First-principles data

crystal  space group  system  theory  minimum Mn–O interatomic distance in charge state -2 [angstrom]  displacement of Mn from the lattice site in charge state -2 [angstrom]
TiZrPb₂O₆  #160  Mn-on-Ti substitution (MnTi)  DFT (r2SCAN)  2.07  0.04